First-principles data

formula & space group & system & functional & remark & formation enthalpy [eV] \\
\hline
2H-SiC & P63mc & neutral Si vacancy, 36-atom cell, C-rich & r²SCAN & doubtful: it includes the strain energy of another functional's geometry & 7.18 \\
Sn3N4 & P31c & neutral tin vacancy (site 1 of 2), supercell of 28 atoms, under nitrogen-rich conditions & LAK & doubtful: it includes the strain energy of another functional's geometry & 8.64 \\
wurtzite AlN & - & neutral aluminum vacancy, supercell of 36 atoms, under aluminum-rich conditions & PBEsol & - & 9.57 \\
TiSiC2 & R3m & neutral titanium self-interstitial, 28 atoms per supercell, pure elements as reference & PBEsol & doubtful: it includes the strain energy of another functional's geometry & 0.95 \\
Bi2Sb2STe5 & Cm & neutral Te vacancy (site 1 of 5), 30-atom cell, from the pure elements & r²SCAN+D3(BJ) & doubtful: it includes the strain energy of another functional's geometry & 1.81 \\
Na3CaYSe4 & P-43m & neutral Ca-on-Y antisite, 36-atom cell, from the pure elements & PET-OMat-S (machine-learned potential) & - & 0.91 \\
HfSnGe2O8 & C222 & neutral Sn-on-Ge antisite, 36-atom cell, from the pure elements & PBEsol & doubtful: it includes the strain energy of another functional's geometry & -0.34 \\
Sn4S5Se3 & Cm & neutral sulfur vacancy (site 2 of 3), 24 atoms per supercell, pure elements as reference & SevenNet-0+D3(BJ) (machine-learned potential) & - & 1.48 \\
Cd3Zn3SSe5 & P3m1 & neutral Se vacancy (site 4 of 5), 36-atom cell, from the pure elements & PET-OMAD-S (machine-learned potential) & - & 2.17 \\
InAlPAs & Pmm2 & neutral aluminum vacancy, 32 atoms per supercell, pure elements as reference & PBE & - & 4.30 \\
NbSiC2 & R3m & neutral niobium vacancy, 28 atoms per supercell, pure elements as reference & PBEsol & doubtful: it includes the strain energy of another functional's geometry & 3.73 \\
MgZnO2 & R-3m & neutral magnesium antisite on the zinc site, 32 atoms per supercell, pure elements as reference & SevenNet-0 (machine-learned potential) & - & -2.80 \\
TiTaAl6 & Cmmm & neutral tantalum vacancy, 32 atoms per supercell, pure elements as reference & PBE & doubtful: it includes the strain energy of another functional's geometry & 2.00 \\
cubic Laves phase ScCo2 & - & neutral scandium vacancy, supercell of 24 atoms, under cobalt-rich conditions & PBE & - & 1.58 \\
Th2N2Se & I4/mmm & neutral thorium vacancy, 25 atoms per supercell, pure elements as reference & PBEsol & - & 12.06 \\
Ga3Al5P4Sb4 & R3m & neutral aluminum vacancy (site 3 of 5), 48 atoms per supercell, pure elements as reference & PBE+D3(BJ) & doubtful: it includes the strain energy of another functional's geometry & 2.84 \\